According to r2SCAN+rVV10, YFe (P63/mmc) has a 4d-projected local density of states at the Fermi level per eV per yttrium atom of 0.59 and a 3d-projected local density of states at the Fermi level per eV per iron atom of 0.73.
According to r2SCAN, monoclinic K2Pd2NpS4 (C2/m, #12) has a 4d-projected local density of states at the Fermi level per eV per palladium atom of 0.61, a 6d-projected local density of states at the Fermi level per eV per neptunium atom of 0.043, a 5f-projected local density of states at the Fermi level per eV per neptunium atom of 0.37 and a 3p-projected local density of states at the Fermi level per eV per sulfur atom of 0.31.
At the r2SCAN level, monoclinic Ca2ScHfO6 (P2_1/c, #14) shows a 3d-projected local density of states at the Fermi level per eV per calcium atom of 0.068, a 3d-projected local density of states at the Fermi level per eV per scandium atom of 0.059, a 5d-projected local density of states at the Fermi level per eV per hafnium atom of 0.042 and a 2p-projected local density of states at the Fermi level per eV per oxygen atom of 1.15.
According to r2SCAN, hexagonal Y3RuAl3Si2 (P-62m, #189) has a 4d-projected local density of states at the Fermi level per eV per yttrium atom of 0.38, a 4d-projected local density of states at the Fermi level per eV per ruthenium atom of 0.43, a 3p-projected local density of states at the Fermi level per eV per aluminum atom of 0.21 and a 3p-projected local density of states at the Fermi level per eV per silicon atom of 0.13.
At the r2SCAN level, Sc6CuAl3 (P21/m) shows a 3d-projected local density of states at the Fermi level per eV per scandium atom of 0.93, a 3d-projected local density of states at the Fermi level per eV per copper atom of 0.14 and a 3p-projected local density of states at the Fermi level per eV per aluminum atom of 0.28.
According to r2SCAN, monoclinic La2Ni2InAl (Cm, #8) has a 5d-projected local density of states at the Fermi level per eV per lanthanum atom of 0.61, a 4f-projected local density of states at the Fermi level per eV per lanthanum atom of 0.059, a 3d-projected local density of states at the Fermi level per eV per nickel atom of 0.33, a 5s-projected local density of states at the Fermi level per eV per indium atom of 0.026, a 5p-projected local density of states at the Fermi level per eV per indium atom of 0.24 and a 3p-projected local density of states at the Fermi level per eV per aluminum atom of 0.25.
At the r2SCAN level, cubic NbFe5 (F-43m, #216) shows a 4d-projected local density of states at the Fermi level per eV per niobium atom of 0.65 and a 3d-projected local density of states at the Fermi level per eV per iron atom of 0.48.
According to r2SCAN, ErCu2In (Fm-3m) has a 5d-projected local density of states at the Fermi level per eV per erbium atom of 0.65, a 3d-projected local density of states at the Fermi level per eV per copper atom of 0.084, a 5s-projected local density of states at the Fermi level per eV per indium atom of 0.016 and a 5p-projected local density of states at the Fermi level per eV per indium atom of 0.31.
At the r2SCAN level, monoclinic PdAu4Zn (C2/m, #12) shows a 4d-projected local density of states at the Fermi level per eV per palladium atom of 0.23, a 5d-projected local density of states at the Fermi level per eV per gold atom of 0.070 and a 3d-projected local density of states at the Fermi level per eV per zinc atom of 0.004.
According to r2SCAN, orthorhombic Y6Fe2In (Immm, #71) has a 4d-projected local density of states at the Fermi level per eV per yttrium atom of 0.71, a 3d-projected local density of states at the Fermi level per eV per iron atom of 0.55, a 5s-projected local density of states at the Fermi level per eV per indium atom of 0.031 and a 5p-projected local density of states at the Fermi level per eV per indium atom of 0.29.
According to r2SCAN, orthorhombic La3Pt2Zn9 (Immm, #71) has a 5d-projected local density of states at the Fermi level per eV per lanthanum atom of 0.94, a 4f-projected local density of states at the Fermi level per eV per lanthanum atom of 0.094, a 5d-projected local density of states at the Fermi level per eV per platinum atom of 0.16 and a 3d-projected local density of states at the Fermi level per eV per zinc atom of 0.009.
According to r2SCAN, cubic Ca6Bi2ON (Fm-3m, #225) has a 3d-projected local density of states at the Fermi level per eV per calcium atom of 0.30, a 6s-projected local density of states at the Fermi level per eV per bismuth atom of 0.027, a 6p-projected local density of states at the Fermi level per eV per bismuth atom of 0.033, a 2p-projected local density of states at the Fermi level per eV per oxygen atom of 0.004 and a 2p-projected local density of states at the Fermi level per eV per nitrogen atom of 0.005.
According to r2SCAN, La3Ir2 (R-3) has a 5d-projected local density of states at the Fermi level per eV per lanthanum atom of 0.84, a 4f-projected local density of states at the Fermi level per eV per lanthanum atom of 0.087 and a 5d-projected local density of states at the Fermi level per eV per iridium atom of 0.24.
At the r2SCAN level, orthorhombic Ba5Ag2AuO (Cmc2_1, #36) shows a 5d-projected local density of states at the Fermi level per eV per barium atom of 0.74, a 4d-projected local density of states at the Fermi level per eV per silver atom of 0.016, a 5d-projected local density of states at the Fermi level per eV per gold atom of 0.018 and a 2p-projected local density of states at the Fermi level per eV per oxygen atom of 0.069.
According to r2SCAN, tetragonal NbVPt2 (P4/mmm, #123) has a 4d-projected local density of states at the Fermi level per eV per niobium atom of 0.57, a 3d-projected local density of states at the Fermi level per eV per vanadium atom of 1.05 and a 5d-projected local density of states at the Fermi level per eV per platinum atom of 0.18.
According to r2SCAN, tetragonal ScTiIn2 (P4/mmm, #123) has a 3d-projected local density of states at the Fermi level per eV per scandium atom of 0.39, a 3d-projected local density of states at the Fermi level per eV per titanium atom of 0.31, a 5s-projected local density of states at the Fermi level per eV per indium atom of 0.011 and a 5p-projected local density of states at the Fermi level per eV per indium atom of 0.11.
According to r2SCAN, cubic NdRu4P12 (Im-3, #204) has a 5d-projected local density of states at the Fermi level per eV per neodymium atom of 0.073, a 4d-projected local density of states at the Fermi level per eV per ruthenium atom of 0.21 and a 3p-projected local density of states at the Fermi level per eV per phosphorus atom of 0.24.
At the r2SCAN level, triclinic Sc3NbMn8 (P1, #1) shows a 3d-projected local density of states at the Fermi level per eV per scandium atom of 0.84, a 4d-projected local density of states at the Fermi level per eV per niobium atom of 1.01 and a 3d-projected local density of states at the Fermi level per eV per manganese atom of 0.57.
According to r2SCAN, orthorhombic YNi2Ga3 (Cmcm, #63) has a 4d-projected local density of states at the Fermi level per eV per yttrium atom of 0.68, a 3d-projected local density of states at the Fermi level per eV per nickel atom of 0.57, a 4s-projected local density of states at the Fermi level per eV per gallium atom of 0.020 and a 4p-projected local density of states at the Fermi level per eV per gallium atom of 0.24.
According to r2SCAN, tetragonal Ca2Rh4GaGe3 (P-4m2, #115) has a 3d-projected local density of states at the Fermi level per eV per calcium atom of 0.30, a 4d-projected local density of states at the Fermi level per eV per rhodium atom of 0.43, a 4s-projected local density of states at the Fermi level per eV per gallium atom of 0.065, a 4p-projected local density of states at the Fermi level per eV per gallium atom of 0.42, a 4s-projected local density of states at the Fermi level per eV per germanium atom of 0.049 and a 4p-projected local density of states at the Fermi level per eV per germanium atom of 0.36.
At the r2SCAN level, orthorhombic Co2In2Ga (Immm, #71) shows a 3d-projected local density of states at the Fermi level per eV per cobalt atom of 0.49, a 5s-projected local density of states at the Fermi level per eV per indium atom of 0.036, a 5p-projected local density of states at the Fermi level per eV per indium atom of 0.18, a 4s-projected local density of states at the Fermi level per eV per gallium atom of 0.043 and a 4p-projected local density of states at the Fermi level per eV per gallium atom of 0.16.
According to r2SCAN, orthorhombic LaIr2Ge4 (Pnma, #62) has a 5d-projected local density of states at the Fermi level per eV per lanthanum atom of 0.25, a 4f-projected local density of states at the Fermi level per eV per lanthanum atom of 0.072, a 5d-projected local density of states at the Fermi level per eV per iridium atom of 0.25, a 4s-projected local density of states at the Fermi level per eV per germanium atom of 0.039 and a 4p-projected local density of states at the Fermi level per eV per germanium atom of 0.20.
At the r2SCAN level, CrNi9Sn2 (P4/mmm) shows a 3d-projected local density of states at the Fermi level per eV per chromium atom of 1.13, a 3d-projected local density of states at the Fermi level per eV per nickel atom of 0.69, a 5s-projected local density of states at the Fermi level per eV per tin atom of 0.029 and a 5p-projected local density of states at the Fermi level per eV per tin atom of 0.18.
At the r2SCAN level, orthorhombic Sc6GaSi2 (Immm, #71) shows a 3d-projected local density of states at the Fermi level per eV per scandium atom of 0.73, a 4s-projected local density of states at the Fermi level per eV per gallium atom of 0.016, a 4p-projected local density of states at the Fermi level per eV per gallium atom of 0.14 and a 3p-projected local density of states at the Fermi level per eV per silicon atom of 0.11.